First-principles data

Pb2CoTaO6(110) surface [Fm-3m], spin-unpolarized
functional: r2SCAN meta-GGA
specific surface energy: 1.15 J/m²

GdCu18In9Ga8O36 [P-3m1]
functional: r2SCANh
remark: the magnetic order is undecided
magnetic moment per atom: 0.10 μ_B/atom

Mn3Al3O8 [C2/m]
functional: HSE06 hybrid DFT
atomic volume: 10.1 Å^3/atom

Ni2Np7O16 [I4_1/amd]
functional: r2SCAN+U
theoretical density: 10.52 g cm⁻³
ΔE vs. competing phases: 96 meV per atom

Cs16K2Ti4O17 [P-1], oxygen self-interstitial
functional: r2SCAN meta-GGA
interstitial oxygen binding energy: 1.16 eV
ΔV on adding one O atom: 8.8 Å^3
change in total magnetic moment of the cell on adding one O atom: 0.00 μB

ordered Cd0.75Zn0.25Te [P3m1]
functional: r2SCAN+rVV10
bulk modulus: 44 GPa

Sr2Th3CSb3(0001) surface [P6_3/mcm]
functional: r2SCAN meta-GGA
work function φ: 2.31 eV

OsRh2Ir3 [Cmmm]
functional: r2SCAN meta-GGA
theoretical density: 19.23 g cm⁻³
ΔE vs. competing phases: 7 meV per atom
cohesive energy: 6.74 eV atom⁻¹
total density of states (TDOS) at EF: 0.80 per eV per atom

CaPt12Zn3 [Im-3m]
functional: r2SCAN meta-GGA
magnetic moment per atom: 0.00 μ_B/atom

Ni11O10 [P-3m1]
functional: r2SCAN meta-GGA
bulk modulus: 206 GPa

PbBi2O4 [P2]
functional: optB86b-vdW
theoretical density: 8.96 g cm⁻³

CdBeSe2 [Pna21], carriers: holes
functional: HSE06 with spin-orbit coupling where it matters, averaged at 300 K
average effective mass of holes with the HSE06 hybrid functional: 0.72 m₀